First-principles data

rev-vdW-DF2 gives the band of the bend of OH bonded to Si (mixed with the Si-O stretch of OH bonded to Si; motion of the slab's own bonds; the higher in wavenumber of 2 such; 4 modes per cell) at the reacting site before the step O-SiMe3* + WF6 → O-WF5* + SiMe3F (earlier: SiMe3(NMe2) binds at O-H and loses NMe2 as HNMe2) on α-cristobalite SiO2(101) surface with 4.9 single silanol groups per nm² (computational cell 1.6 nm² in area) (remark: such values missed their lab check in r2SCAN+rVV10) a harmonic wavenumber (intensity-weighted mean) of 974 cm-1. rev-vdW-DF2 predicts that the band of the antisymmetric Si-N stretch of NH bonded to two Si (one mode per cell) at the reacting site before the step Ru(dmbd)(CO)3 → Ru(dmbd)(CO)2* + CO (dmbd = 2,3-dimethylbutadiene) on β-Si3N4(0001) with 6.0 NH2/nm² and 6.0 NH/nm² (computational cell 1.5 nm² in area) (remark: such values missed their lab check in r2SCAN+rVV10; less sure, as it couples to atoms that were held) has a harmonic wavenumber of 926 cm-1.